Simulation summary

melt-quenched amorphous InGaZnO₄ (quench rate 270 K/ps), Zn atom (bonded to 4 O; 3.92 Å from the defect) at an O vacancy holding one H (charge +1; as H on metal; the missing O was bonded to 1 In, 1 Ga and 2 Zn; nearest metals Ga at 1.9 Å, Zn at 2.4 Å, Zn at 2.5 Å, In at 2.8 Å and Ga at 3.3 Å) by HSE06 on r²SCAN geometries (remark: such values missed their lab check; a learned potential made the glass) => quadrupole coupling C_Q of ⁶⁷Zn -26.4 MHz
reaction Sn(CF₃)(g) + e⁻ → Sn(g) + CF₃⁺(g) + 2e⁻ by CCSD(T)//ωB97X-D3(BJ) (remark: not checked against measurements; an atom's spin-orbit lowering may be too small) => thermochemical threshold energy at 0 K 11.34 eV
F/Si(100)-(2×1) with F-Si-Si-F dimers, etch step (*O)(*Si)(*SiF)SiF + HF(g) → (*Si)(*SiF)SiF2···*OH (HF adding across the Si-O back bond; O inserted in one of its back bonds), 1.18 nm² cell by r²SCAN+rVV10 (remark: its k-points omit Γ, so the gap may be too wide) => highest occupied level of the slab (before the step, relative to vacuum) -6.86 eV, lowest unoccupied level of the slab (before the step, relative to vacuum) -5.20 eV
SiCl₃I(a) → SiCl₃(a) + I(a) step on the C49-TiSi₂(021) slab terminated by Si (bulk cell with a < c < b) by rev-vdW-DF2 (remark: not checked against measurements) => reaction energy (each species adsorbed separately) -1.48 eV
N(CH₃)₃ adspecies on the Al termination of Al₃Ta(110) by r²SCAN+rVV10//rev-vdW-DF2 (remark: the same calculation in rev-vdW-DF2 missed its lab check) => adsorption energy (negative if bound) -1.17 eV, formation energy (against CH4(g), NH3(g) and H2(g)) 1.79 eV
non-crystalline In–Ga–Zn oxide with [In]:[Ga]:[Zn] = 3:1:2, O atom (bonded to 2 In and 1 Ga; 2.77 Å from the defect) at an O vacancy holding one H (charge -1; as H on metal; the missing O was bonded to 3 In; nearest metals In at 1.5 Å, In at 2.2 Å, Ga at 2.5 Å, In at 2.7 Å and In at 3.5 Å) by r²SCAN (remark: not checked against measurements; a learned potential made the glass; it may ionize in a larger cell; metals trap two of the electrons, and in HSE06 such forms are almost never as stable as charge +1; includes a lasting rearrangement of the glass; without the cell's charged background, about 0.2 eV higher per unit of positive charge; with the core hole its sign may differ) => initial-state O 1s binding-energy shift (relative to its element's mean in the defect-free film) 0.03 eV, initial-state O 1s binding-energy shift (relative to the same atom without the defect) 0.09 eV
bare Cu(100), ordered monolayer of the phosphonic acid C12H27O3P (R-PO(OH)2 → RPO3H* + ½ H2, R = dodecyl), 3.94 molecules per nm², 1 per cell by r²SCAN+rVV10 on rev-vdW-DF2 geometries (remark: not checked against measurements) => reaction energy per molecule (from the uncoated surface and the gas, negative if favourable) -2.86 eV, work function of the uncoated surface 4.69 eV
Pca2_1 Hf₀.₅Zr₀.₅O₂:V with 12.5% V and 3.12% charge-compensating vacancies, both on the cation sublattice, stress-free, one quasi-random Zr14Hf13V4O64 cell, uniform polarization reversal with oxygen crossing the cation planes, through Pbcm by HSE06 on r²SCAN+rVV10 geometries (remark: not checked against measurements) => switching barrier 167.4 meV per formula unit
AlMe3 adsorbed on amorphous SiO2 with 2.1 OSiMe3 and 2.1 OH per nm², coverage 0.69 per nm², intact by RPBE-D3//r²SCAN+rVV10 (remark: not checked against measurements; distant slab atoms move, so it may depend on the cell's size; one small patch, and a learned potential made the glass; the surface is metastable, as it has a lower form) => adsorption energy (against half a free Al2Me6 molecule) -0.47 eV
gas-phase ligand-exchange reaction SiCl₄ + AlH₃ → SiHCl₃ + AlH₂Cl by CCSD(T)//ωB97X-D3(BJ) (remark: not checked against measurements) => transition-state enthalpy at 298 K (relative to the separated reactants, singlet path, step 2 of 2) 11.6 kJ/mol
RuSn₂ intermetallic [I4/mcm, No. 140], r2SCAN structure by r²SCAN + spin-orbit coupling + Boltzmann transport with a constant mean free path (remark: the same calculation in r2SCAN missed its lab check) => apparent carrier density from the size of the mean Hall coefficient at 295 K 3.86 ×10²² cm⁻³, Hall mobility at 295 K per nm of mean free path 1.44 cm²/(V s)
the reaction Al(Me-amd)(CH3)2* → Al(Me-amd)(CH3)* + CH3* on Al/Co-terminated CoAl(110), Me-amd: N,N'-dimethylacetamidinate by harmonic transition-state theory on RPBE//rev-vdW-DF2 (remark: a bond is so stretched that an adsorbate may be little more than its pieces) => log10 of the forward rate constant in s⁻¹ (200 °C) 11.0, log10 of the forward rate constant in s⁻¹ (300 °C) 11.4, log10 of the forward rate constant in s⁻¹ (400 °C) 11.8
reaction W(CO)₄(PH₃)⁺(g) → W(CO)₃(PH₃)⁺(g) + CO(g) by ωB97M-V//ωB97X-D3(BJ) (remark: not checked against measurements; far from the other functionals) => dissociation energy at 0 K 1.73 eV
the gas-phase reaction PtMe2(tmeda) → PtMe2 + tmeda, tmeda: tetramethylethylenediamine by a collision-limit estimate on r²SCAN-D4//PBE0-D3(BJ) (remark: not checked against measurements) => log10 of an upper bound on the high-pressure rate constant in s⁻¹ (200 °C) -1.7, log10 of an upper bound on the high-pressure rate constant in s⁻¹ (300 °C) 2.1, log10 of an upper bound on the high-pressure rate constant in s⁻¹ (400 °C) 4.7
unimolecular decomposition of ClO₃F(g) to ClO₂F(g) and O(g) by CCSD(T)//ωB97X-D3(BJ) (remark: not checked against measurements) => bond dissociation energy at 0 K 2.11 eV
gaseous RuBr, name: ruthenium monobromide by ωB97M-V//ωB97X-D3(BJ) (remark: not checked against measurements; includes a large, rough spin-orbit shift) => vertical ionization energy 8.34 eV, adiabatic ionization energy 8.24 eV, adiabatic electron affinity 1.27 eV